Q: What does PBE0-D3(BJ) on r²SCAN+rVV10 geometries give for one CO molecule in Si4O5N2 (amorphous) (at the bottleneck of one simulation cell, within a ring of 8 Si, 3 N and 5 O, centered 1.92 Å from the nearest atom of the unperturbed glass, shortest contact C···O 2.34 Å) (remark: not checked against measurements; a learned potential made the glass; for the intact gas, which may also react with the glass)?
A: The permeation barrier (highest point on the lowest-barrier path through the glass, relative to the free gas) is 0.98 eV and the diffusion activation energy ED (maximum along the most favourable pathway through the glass, measured from the most stable site) is 1.12 eV.

Task: estimate the PBEsol on HSE06 geometries result for the Zn-Zn pair (Zn_Ga–Zn_Ga) in ZnGaInO4 in No. 10 (Ga and Zn ordered in rows, charge +1, spin 3/2, about Cs symmetry, nucleus: In with 6 O at 2.16 to 2.23 Å, 3.14 Å from the atom with the most spin) (remark: a mean over unlike nuclei or directions; the isotropic part lacks core polarization).
Answer: isotropic hyperfine coupling constant a_iso for ¹¹⁵In -20.8 MHz and anisotropic ¹¹⁵In hyperfine interaction constant b (A∥ = a + 2b) -0.25 MHz